β-TaNO in P2₁/c; PBE0; calculated largest gap near EF 3.815 eV; calculated energy of the lowest unoccupied state relative to the highest occupied state 3.815 eV [lab value: band gap = 2.5 eV]
Cd₂HgS₂Te(100) surface in I4̄m2, 4.3 Å thick film; HSE06; electron affinity χ 3.81 eV